Simulation summary

When Ti<sub>2</sub>GaC MAX phase is calculated with DFT-r2SCAN, the energy of the highest-frequency phonon mode is 85 meV.

When hole-type charge carriers in tetragonal rutile tin dioxide is calculated with PBEsol on HSE06 bands, the energy of the highest-frequency phonon mode is 92 meV.

When Re3As7 (Im-3m) is calculated with DFT-r2SCAN, the energy of the highest-frequency phonon mode is 34 meV.

We ran DFT-r2SCAN on TiNbMo (P3m1) and found that its energy of the highest-frequency phonon mode is 34 meV.